1. indium bismuth tantalum oxide (InBiTa₂O₈) [P1̄, No. 2]: PBEsol highest Gamma-point phonon wavenumber of the calculated cell 856.0 cm-1